{"compound": "full-Heusler TiFe2Ge", "space_group": "Fm-3m", "method": "LDA", "incompressibility [GPa]": 252}
{"compound": "GeMgMn", "space_group": "I4mm", "method": "PBEsol+SOC", "magnetic moment [μ_B/atom]": 0.9}
{"compound": "GdHO", "space_group": "R-3m", "system": "biaxially strained by +3% in the (0001) plane", "method": "PBEsol+SOC", "magnetic moment [μ_B/atom]": 2.3}
{"compound": "V4C2SnPb", "space_group": "P-6m2", "method": "PBEsol", "remark": "without LO-TO splitting", "highest Γ-point phonon frequency [1/cm]": 700}
{"compound": "AgCuF8Ti", "space_group": "P3m1", "system": "16 GPa", "method": "HSEsol", "calculated energy gap [eV]": 0.0}
{"compound": "Al2As5In4P", "space_group": "P3m1", "method": "GAM", "remark": "without LO-TO splitting", "highest Γ-point phonon frequency [1/cm]": 405}
{"compound": "Be2CdMgSe4", "space_group": "P3m1", "method": "WC", "volume [A^3/atom]": 22}
{"compound": "FeInY3", "space_group": "Pm-3m", "method": "HSE06", "calculated energy gap [eV]": 0.0}